Calculated properties

Calculations on HfZnNa2SeS3 (Cm, no. 8) with MS-B86bl yield a me* of 0.64 m_e.
Calculations on MgSbS2Cl (C2/m, no. 12) with r2SCAN (remark: doubtful) yield a me* of 0.43 m_e.
Calculations on As4O2SeS3 (P1, no. 1) with HSE06+D3(BJ) yield a me* of 0.29 m_e.
With HLE16, we obtain for TaLuO4 (Cmc2_1, no. 36) a me* of 1.62 m_e.
Calculations on Ga4Ba2Te5Se3 (Pm, no. 6) with r2SCAN yield a me* of 0.32 m_e.
Calculations on Ga4B2PSb5 (P3m1, no. 156) with HSE06 yield a me* of 0.16 m_e.
Calculations on ZnSnMg4O6 (P-3m1, no. 164) with PBEsol yield a me* of 0.73 m_e.
Calculations on SnTiS4 (I-4, no. 82) with PBEsol yield a me* of 0.65 m_e.